First-principles data

We ran GGA-PBE on MgAl2ZrO6 in R32, no. 155 and found that its length of lattice vector a is 5.147 Å, its c is 12.65 Å, its mass density is 4.558 g/cm3, its ⟨dNN⟩ is 1.924 Å, its shortest center-to-vertex distance in the O coordination polyhedron is 1.887 Å and its longest O bond length in the first coordination shell is 2.015 Å.